r2SCAN run on CdTe [#216], in compression along [111], other stresses relaxed (remark: past the first instability in r2SCAN) finished: compressive load per unit instantaneous area at 26% axial shortening = 9.73 GPa, compressive load per unit instantaneous area at 28% axial shortening = 10.1 GPa, compressive load per unit instantaneous area at 30% axial shortening = 10.1 GPa